DFT results

Within a learned potential, on slabs that it relaxed and DFT didn't, LN-type zinc tin trioxide is found to have a Wulff-averaged surface energy from slabs optimized by a machine learning interatomic potential without DFT relaxation of 1.80 J m⁻², an area fraction of the dominant facet family in the Wulff shape (MLIP-relaxed slabs, no DFT relaxation) of 41 %, a Wulff shape flatness (MLIP-relaxed slabs, no DFT relaxation) of 1, an elongation of the equilibrium crystal shape from slabs relaxed with a machine-learned potential rather than DFT of 1 and a Wulff shape sphericity (MLIP-relaxed slabs, no DFT relaxation) of 0.955.